formula; symmetry; system; functional; remark; Franck-Condon photoionization energy for hole release from charge +1 [eV]
monoclinic HfO2; P21/c; Ba on Hf's site next to a vacancy of O, on the O site with 3 Hf neighbours at a mean 2.08 Å, net spin 1 μB at charge +1 and 0 μB at charge 0; HSE; "one charge is never the lowest (negative U); the host also self-traps holes; such energies were too low in their lab check"; 2.10